Task: estimate the r2SCAN+rVV10 result for the (110) surface of La32BTe23 (space group I-4).
Answer: surface energy γ 0.93 J/m2

Task: estimate the r2SCAN meta-GGA result for hexagonal Ge7 Ni12 Sc2 (space group P-6).
Answer: mean atomic volume 13.0 A^3/atom

Q: What does r2SCAN+rVV10 give for triclinic Cu4 Nb5 Rb11 Te20 (space group P1)?
A: The E_compound − E_competing phases is 24 meV/atom.

Q: What does r2SCAN meta-GGA give for hexagonal C5 Ti1 W4 (space group P63/mmc)?
A: The E_f is -0.34 eV atom⁻¹.

Q: What does r2SCAN meta-GGA give for monoclinic Ba3 F3 N1 (space group P21/m)?
A: The r2SCAN-calculated ε_inf is 3.60.

Experiment gives PbS (Fm-3m) a density of 7500 kg/m³ (cubic, 299 K).
Q: What does vdW-DF3-opt2 give for B1 PbS?
A: The mass per unit volume is 7.52 g cm⁻³.

Q: What does r2SCAN meta-GGA give for tetragonal Ga1 Sc1 Zr2 (space group P4/mmm)?
A: The mass per unit volume is 6.03 g cm⁻³, the E_compound − E_competing phases is 83 meV/atom, the cohesive energy is 4.89 eV atom⁻¹ and the DOS(E_F) is 0.97 per eV per atom.

Q: What does r2SCAN+rVV10 give for the (001) surface of OsIr2 (space group Cmcm)?
A: The surface energy γ is 3.12 J/m2.